Calculated properties

formula; symmetry; functional; reflection dip wavelength λ_dip [nm]; reflectance at the dip [%]
Ho2Zn17; R-3m, rhombohedral; DFT (r2SCAN); 600; 58
Y2CuIn; Fm-3m, cubic; DFT (r2SCAN); 410; 43
C20H20F6O4PS8; P-1, triclinic; r2SCAN+rVV10; 670; 6
FeGe2; Fm-3m; DFT (r2SCAN); 450; 50